Calculated properties

A neutral In-on-Li antisite in LiIn in Pm-3m (32-atom cell, In-rich) was studied in SevenNet-l3i5 (machine-learned potential), where its energy of formation equals 0.34 eV.